crystal; symmetry; method; highest lattice vibrational frequency [cm^-1]; average phonon frequency [cm^-1]; first-moment Debye temperature [K]; max. phononic bandgap width [cm^-1]; zero-point energy (ZPE) [meV atom⁻¹]; specific heat capacity at constant volume cV (T = 298 K) [kJ/(kg K)]
KTeOF3; P42/n, no. 86; r2SCAN meta-GGA; 708; 251; 482; 106; 46.8; 0.535